Computed values

Compound, Space group, Case, Theory, Remark, Result, measured
argutite (germanium oxide), -, "Co_Ge, 1 in every 8 substituted", r²SCAN+rVV10, -, net μ_spin per cell 1 Bohr magnetons; maximum local spin moment 0.770 Bohr magnetons, -
(110)-oriented YScIrZn surface, F-43m, 7.1 Å thick layer, PBEsol, -, calculated band gap 0.00 eV, -
VSeSH, Pm, -, HSE12, -, strong-absorption onset (α = 10 μm⁻¹) 2.760 eV; spectral reflectance at 589 nm 35.95 %; real part of the complex refractive index at 589 nm 3.994; k at 589 nm 0.001; real part of the complex refractive index at 193 nm 1.626; k at 193 nm 2.713, -
(100)-oriented CoAg3Cu2 surface, C2/m, 4.1 Å thick layer, PBEsol+SOC, -, surface energy 1.45 J m⁻², -
La8As3P3N, R-3m, "neutral V_La (5-fold site), 30-atom supercell, elemental reference states", OFR2, doubtful: it includes the strain energy of another functional's geometry, formation enthalpy 3.38 eV, -
Mg2GaSbN4, Pmn21, "Na substituting for Mg, 1 in 8", PBEsol+SOC, -, net μ_spin per cell 1 Bohr magnetons; maximum local spin moment 0.221 Bohr magnetons; maximum on-site orbital magnetic moment (absolute value) 0.001 Bohr magnetons, -
ordered Mg0.5Zn0.5Sn2O3, -, "neutral V_Sn (site 1 of 4) in a sheet, 36-atom supercell, elemental reference states", LDA, doubtful: it includes the strain energy of another functional's geometry, formation enthalpy 3.67 eV, -
(110)-oriented orthorhombic copper cadmium germanium selenide surface, -, 10.4 Å thick layer, HSE06, -, calculated minimum direct energy gap 1.719 eV, "bulk Cu2CdGeSe4 (wurtz-stannite, Pmn21): band gap 1.2 eV (300 K, direct)"
Nb3Mo3CoAl, R3, "neutral N interstitial, 32-atom cell, from the pure elements", r2SCAN, -, formation enthalpy -0.64 eV, -
ordered RbTl2Ta0.5Nb0.5Se4, P-42m, -, RS-DDH, -, calculated band gap 2.99 eV, -
Cs2CaCd2O4, C2/m, "F_O (6-fold site), 1 in every 12 substituted", HSE06, doubtful: it includes the strain energy of another functional's geometry, ΔE_sub -1.07 eV, -
HfSeTe, P-3m1, "atomically thin sheet, 1L nanosheet", LDA, doubtful, vacuum work function 5.01 eV, -
Hf6CN5, P2/m, "neutral O interstitial, 24-atom cell", PBEsol, -, average DOS within approximately ±0.4 eV of the Fermi level 0.206 states/eV per atom, -
ordered Hf0.25Zr0.75Se2, R-3m, "atomically thin sheet, number of layers: 3", r²SCAN+D3(BJ), -, harmonic mean of the directional hole effective masses 0.201 m_e, -
Hg7SeTe6, Cm, "neutral V_Te (site 1 of 6), 42-atom supercell", HISS, -, calculated ε(lowest unoccupied) − ε(highest occupied) 0.183 eV, -
Ag6TeO6, R-3, -, r2SCAN, doubtful: it includes the strain energy of another functional's geometry, formation enthalpy -0.52 eV/atom, -
ordered Sn0.4375Ge0.125Si0.4375, P2, -, optPBE-vdW, -, average DOS within approximately ±0.4 eV of the Fermi level 0.060 states/eV per atom, -
(110)-oriented MoRh2Zn surface, P4/mmm, 3.9 Å thick layer, HSEsol, -, calculated band gap 0.00 eV, -
(10-10)-oriented Sc3RuAl3Sn2 surface, P-62m, 18.0 Å thick layer, HSE06, doubtful: it includes the strain energy of another functional's geometry, surface energy 1.20 J m⁻², -
dimanganese boride (Mn2B), I4/mcm, "(100) facet, 5.0 Å thick layer", PET-OMat-S (machine-learned potential), -, surface energy 3.60 J m⁻², -
Pd5Ag, P4/mmm, "neutral O interstitial, 54-atom cell", r2SCAN, -, maximum host-atom displacement 0.228 angstrom, -
(001)-oriented HfZr2Rh3 surface, Immm, 14.9 Å thick layer, LDA, -, average DOS within approximately ±0.2 eV of the Fermi level 0.565 states/eV per atom, -
Ga5Ge, Cmmm, "(010) surface, 17.9 Å film", HISS, doubtful: it includes the strain energy of another functional's geometry, surface energy 0.61 J m⁻², -
CaMgIn, I4/mmm, "neutral O_i, 30-atom supercell", HISS, -, average DOS within approximately ±0.4 eV of the Fermi level 0.503 states/eV per atom, -
TiPdNiSn, F-43m, "neutral Ni_Pd, 32-atom supercell, elemental reference states", r2SCAN, -, formation enthalpy 0.24 eV, -
Ta2NbVO10, P-4m2, -, r2SCAN, -, formation enthalpy -2.90 eV/atom, -
FeTlO3, R-3, -, HSE12, not the ground state, calculated band gap 0.00 eV, -
zinc hexafluorostannate (ZnSnF6), R-3, -, BEEF-vdW, -, calculated largest spacing between adjacent energy levels near the Fermi level 3.877 eV; calculated ε(lowest unoccupied) − ε(highest occupied) 3.877 eV, -
(100)-oriented YNiAl2 surface, Cmmm, 4.2 Å thick layer, PBEsol, -, average DOS within approximately ±0.2 eV of the Fermi level 1.001 states/eV per atom, -
CaMg3Al8, P3m1, -, rSCAN, -, average DOS within approximately ±0.4 eV of the Fermi level 0.409 states/eV per atom, -
Ti5Ge3, P-31m, "Ga_Ge, 1 in every 18 substituted", PBEsol, -, ΔE_sub 0.73 eV, -
(101)-oriented Nb5Cr4Al surface, P4/mmm, 12.2 Å thick layer, r2SCAN, -, magnetic moment per atom 0.44 μB/atom, -